{"formula": "ε-AuSn2", "xc": "PBEsol", "lattice parameter along the a axis [angstrom]": 6.930, "lattice constant b [angstrom]": 7.028, "unit-cell parameter c [angstrom]": 11.83, "ρ [g/cc]": 10.02, "average nearest-neighbour interatomic distance [angstrom]": 2.737, "minimum interatomic distance [angstrom]": 2.733, "experiment": "a = 6.86 Å (oP24, on the paper's own axes), density = 10.07 g/cm³ (ε, orthorhombic)"}
{"formula": "LaSi2NbO8", "sg": "No. 119", "xc": "PBEsol", "lattice parameter along the a axis [angstrom]": 6.880, "unit-cell parameter c [angstrom]": 5.979}
{"formula": "MoSi4C5", "sg": "No. 156", "xc": "r2SCAN", "lattice parameter along the a axis [angstrom]": 3.091, "unit-cell parameter c [angstrom]": 13.10}
{"formula": "AgCuMn2Sb2", "sg": "No. 115", "case": "Te dopant on a Sb site (Te(Sb)), sublattice concentration 1/8", "xc": "PBEsol", "lattice parameter along the a axis [angstrom]": 3.948, "unit-cell parameter c [angstrom]": 6.821, "mean dopant–neighbour distance over the 9 closest atoms [angstrom]": 2.946, "ΔV_atom/V_atom [%]": 0.610}
{"formula": "HfZrCrN3", "sg": "No. 107", "xc": "PBE", "lattice parameter along the a axis [angstrom]": 3.182, "unit-cell parameter c [angstrom]": 13.32, "ρ [g/cc]": 8.956, "average nearest-neighbour interatomic distance [angstrom]": 2.133, "minimum interatomic distance [angstrom]": 2.080}
{"formula": "TiFeO3", "sg": "R3c", "case": "Mg substituting for Fe, 1 in 8", "xc": "PBE", "lattice parameter along the a axis [angstrom]": 5.110, "unit-cell parameter c [angstrom]": 13.85, "mean dopant–neighbour distance over the 6 closest atoms [angstrom]": 2.098, "ΔV_atom/V_atom [%]": 0.201}
{"formula": "Y3Si2I", "sg": "P-3m1", "xc": "PBEsol", "lattice parameter along the a axis [angstrom]": 4.135, "unit-cell parameter c [angstrom]": 10.61, "ρ [g/cc]": 4.755, "average nearest-neighbour interatomic distance [angstrom]": 2.878, "minimum interatomic distance [angstrom]": 2.772}
{"formula": "ScTaO4", "sg": "No. 119", "xc": "r2SCAN", "lattice parameter along the a axis [angstrom]": 3.933, "unit-cell parameter c [angstrom]": 10.28}